DFT-PBEsol predicts that RhSnTe [P21/c, No. 14] (+1.5% equibiaxial strain in (010)) (remark: doubtful: the gap is so narrow that the bands may be crossed or inverted) has a calculated band gap of 0.11 eV.
rVV10 gives C8H26Al2N4 [P-1, No. 2] (pressure: 3 GPa) a calculated band gap of 3.63 eV.